Benchmark for TbTi2Ga4 (I4/mmm)

### Lattice constant c
| source | value | notes |
|---|---|---|
| lab | 5.478 Å | YbMo2Al4 type |
| DFT-PBEsol | 5.378 Å | calculated |

### Lattice constant a
| source | value | notes |
|---|---|---|
| lab | 6.704 Å | YbMo2Al4 type |
| DFT-PBEsol | 6.674 Å | calculated |